DFT results

Within B1WC, HfMgN4TiZn (space group P2/m) ((001)-plane biaxial strain: -1.2%) is found to have a calculated band gap of 1.8 eV.

Cd4HgS4Te (space group Imm2) (+2% biaxial strain parallel to (001), zero out-of-plane strain) was studied in hybrid DFT (HSE06), where its calculated band gap equals 1.1 eV.

Within DFT-PBEsol, Ge2H3KO5 (space group P1) is found to have a calculated band gap of 1.6 eV.

rhombohedral Sb2Te3 (space group R-3m) (+3.6% shear strain between [1-100] and [11-20]) was studied in HSE06+D3(BJ) (remark: doubtful: the gap is so narrow that the bands may be crossed or inverted), where its calculated band gap equals 0.1 eV. As measured, unstrained Sb2Te3 (R-3m) has a band gap of 0.3 eV (300 K).

Within DFT (r2SCAN), AlNbRu2 (space group Fm-3m) (+1% strain applied along the [111] axis) is found to have a calculated band gap of 0.0 eV.

CdMg3S3Se (space group Cm) was studied in optB88-vdW, where its calculated band gap equals 2.3 eV.

Cd2SnSe2S2 (space group Fmm2) was studied in HISS+SOC, where its calculated band gap equals 2.6 eV.

magnesium germanide (space group P4/nmm) was studied in vdW-DF3-opt2, where its calculated band gap equals 0.0 eV. When Mg2Ge (antifluorite, Fm-3m) is measured, the band gap is 0.54 eV (298 K, indirect).

AsBaRb (space group P63/mmc) was studied in DFT (r2SCAN), where its calculated band gap equals 1.0 eV.

Within DFT-PBEsol, Cu2SeSnTe3Zn (space group Cm) is found to have a calculated band gap of 0.0 eV.

Zn6S3SeTe2 (space group P3m1) was studied in GW (G0W0 from r2SCAN), where its calculated band gap equals 1.4 eV.

Within hybrid DFT (HSE06), Sb2Sn3 (space group P-3m1) is found to have a calculated band gap of 0.0 eV. As measured, Sb2Sn3 (phase not stated) has a band gap of 0 eV (a metal, no gap).

Within HISS, Cl6InRbSn (space group P312) is found to have a calculated band gap of 4.4 eV.

Si2CN4 (space group Aea2) (+2.25% shear strain between [001] and [100]) was studied in GW (G0W0 from r2SCAN), where its calculated band gap equals 6.9 eV.

GeSi3Sn2 (space group I-4m2) ((001)-plane biaxial strain: +2%) was studied in DFT (r2SCAN), where its calculated band gap equals 0.2 eV.

Ba2RhVO6 (space group Fm-3m) (on the lattice of Ba2RhTaO6) was studied in AM05 (remark: doubtful: the gap is so narrow that the bands may be crossed or inverted), where its calculated band gap equals 0.0 eV.

barium tritelluride (space group P-421m) was studied in DFT (r2SCAN), where its calculated band gap equals 1.1 eV.

InN4Sc2Y (space group Cmmm) ((001)-plane biaxial strain: +1%) was studied in WC, where its calculated band gap equals 0.7 eV.

HfOZr2 (space group Cmmm) (at the lattice parameters of HfTi2O) was studied in hybrid DFT (HSE06), where its calculated band gap equals 0.0 eV.

FeNb3 (space group Fm-3m) was studied in PBEsol+DMFT, where its calculated band gap equals 0.0 eV.

AgAsCu2S4 (space group Pmn21) was studied in DFT-PBEsol (remark: doubtful: the gap is so narrow that the bands may be crossed or inverted), where its calculated band gap equals 0.1 eV.

LaMgP2Pt2 (space group P-3m1) was studied in hybrid DFT (HSE06), where its calculated band gap equals 0.0 eV.

Within DD-RSH-CAM, CdMgS4Zn2 (space group I-42m) is found to have a calculated band gap of 3.9 eV.

Ga3N2Sb (space group Cm) was studied in DFT (r2SCAN), where its calculated band gap equals 0.0 eV.